Calculations on Ga3Ru2Mg3 [P-62m] with rev-vdW-DF2 yield a density of states within about 0.4 eV of the Fermi level of 0.487 states/eV per atom.

Calculations on MnFe4 [Fmmm] with LDA yield a net magnetic moment of 1.81 μB/atom.

With GAM, we obtain for Cl substituting for O in corundum-type V2O3 [R-3c] (1 in 24) (remark: doubtful: the result may owe much to the strain of another method's geometry) a density of states within about 0.4 eV of the Fermi level of 0.681 states/eV per atom.

Calculations on Cd2Ba2SeS3O16 [P1] with HSE (remark: doubtful: it includes the strain energy of another functional's geometry) yield an energy of mixing from BaCdS2O8 and BaCdSe2O8 in the R-3 structure of 2.102 meV/atom.

With HSE, we obtain for ordered Sr0.5Ca1.5PtCuAl4 [Cm] a volume of 20.2 Å³/atom.

Calculations on L12 Co3V(111) surface (d_slab = 10.0 Å) with GGA-PBEsol (remark: doubtful) yield a calculated band gap of 0.00 eV.

With r²SCAN, we obtain for a neutral Pd-on-Ge antisite (4-fold site) in La2Pd4InGe3 [P-4m2] (30-atom cell, from the pure elements) a formation energy of 0.25 eV.

With vdW-DF3-opt2, we obtain for Cu3Rh3Ir(0001) surface [P6_3/m] (d_slab = 10.8 Å) a density of states within about 0.2 eV of the Fermi level of 1.165 states/eV per atom.